First-principles data

Calculations on the point defect Al_Ni (14-fold site) in Ni2Ge in P63/mmc, #194 (with 25% aluminum) with r²SCAN yield a density of states within about 0.4 eV of the Fermi energy of 0.326 states/eV per atom. With TM, we obtain for Rb2PdF5 in P4/mmm, #123 a density of states within about 0.4 eV of the Fermi energy of 0.076 states/eV per atom. Calculations on the (0001) surface plane of Mn3Ga4 in R-3m, #166 (film 13.0 angstroms in thickness) with r²SCAN yield a magnetic moment per atom of 1.2 μ_B/atom. With r2SCAN+SOC, we obtain for Sr3CaMgIn3 in R3m, #160 (remark: doubtful: it includes the strain energy of another functional's geometry) a Sr4MgIn3–Ca4MgIn3 mixing energy (R-3m endmembers as reference) of 12.42 meV per atom. With BLYP, we obtain for the (110) surface plane of Pt3Ag5 in P4/mmm, #123 (film 5.9 angstroms in thickness) (remark: doubtful: it includes the strain energy of another functional's geometry) a surface energy σ of 0.9 J/m2. With LDA, we obtain for a neutral Cu-on-Ag antisite in Ag2CuSnSe4 in I-42m (32-atom cell) a density of states within about 0.4 eV of the Fermi energy of 0.487 states/eV per atom. Calculations on W2CoPt4Cu in Pmmm with optB88-vdW yield a density of states within about 0.4 eV of the Fermi energy of 1.246 states/eV per atom and a maximum site-projected spin moment of 1.316 Bohr magnetons. Calculations on the point defect Sc_Nb (site 3 of 3) in Nb3WS8 in Cm, #8 (substituted fraction x = 1/12) with rev-vdW-DF2 yield a density of states within about 0.4 eV of the Fermi energy of 0.508 states/eV per atom. With GGA-PBEsol, we obtain for the point defect As_O in Li2O in Fm-3m, #225 (substituted fraction x = 1/16) a substitutional energy of 7.8 eV. Calculations on YCuIn in P-62m with r²SCAN yield a density of states within about 0.4 eV of the Fermi energy of 0.472 states/eV per atom. With r²SCAN, we obtain for the (110) surface plane of CaYAgAl in F-43m, #216 (film 12.8 angstroms in thickness) a density of states within about 0.2 eV of the Fermi energy of 0.681 states/eV per atom. With GGA-PBEsol, we obtain for Cu2InAlSe4 in I-42m an a of 5.671 Å, a lattice constant c of 11.29 Å, a calculated density of 5.350 g cm⁻³, an average nearest-neighbor distance of 2.425 Å and a shortest interatomic distance of 2.395 Å. Calculations on Cs2H4AsPO8 in C2, #5 with TPSS (remark: doubtful: it includes the strain energy of another functional's geometry) yield an E_f of -1.6 eV/atom. With PET-OMAD-S (machine-learned potential), we obtain for the point defect P_Te (site 2 of 2) in Pt2SSe2Te in Pm, #6 (substituted fraction x = 1/4) (remark: doubtful: it includes the strain energy of another functional's geometry) a substitutional energy of 0.1 eV. With r2SCAN+rVV10, we obtain for the (100) surface of CoGa2 in I4/mmm (5.9 Å film) a density of states within about 0.2 eV of the Fermi energy of 0.582 states/eV per atom. With WC, we obtain for the (110) surface plane of MnAu2Ga in Fm-3m, #225 (film 4.5 angstroms in thickness) a work function Φ of 4.7 eV.